Calculated properties

transition-state theory on HSE06-D3(BJ)//r2SCAN+rVV10 with a ωB97M-V cluster correction run on α-cristobalite SiO₂(101) with a single-silanol density of 4.9 nm⁻², reaction O-AlMe2* + glycol → O-AlMe(OCH2CH2OH)* + CH4 (co-reactant's ligand exchange; following O-H* + AlMe3 → O-AlMe2* + CH4; the grafted Al is bonded to one O and one OH of the surface), cell area 1.63 nm² (remark: r2SCAN+rVV10 missed its lab check on barriers) finished: decadic logarithm of the unimolecular rate constant (s⁻¹) for reaction of the adsorbed complex at 100 °C = 0.8, decadic logarithm of the unimolecular rate constant (s⁻¹) for reaction of the adsorbed complex at 200 °C = 3.1, decadic logarithm of the unimolecular rate constant (s⁻¹) for reaction of the adsorbed complex at 300 °C = 4.6, decadic logarithm of the unimolecular rate constant (s⁻¹) for reaction of the adsorbed complex at 400 °C = 5.6
transition-state theory on r2SCAN+rVV10 run on (0001) face of β-Si₃N₄ bearing 6.0 NH₂ and 6.0 NH per 100 Å², reaction N-H* + SnMe(NMe2)3 → N-SnMe(NMe2)2* + HNMe2 (first ligand exchange), cell area 1.50 nm² (remark: this method missed its lab check on barriers) finished: decadic logarithm of the unimolecular rate constant (s⁻¹) for reaction of the adsorbed complex at 100 °C = 2.7, decadic logarithm of the unimolecular rate constant (s⁻¹) for reaction of the adsorbed complex at 200 °C = 4.6, decadic logarithm of the unimolecular rate constant (s⁻¹) for reaction of the adsorbed complex at 300 °C = 5.9, decadic logarithm of the unimolecular rate constant (s⁻¹) for reaction of the adsorbed complex at 400 °C = 6.8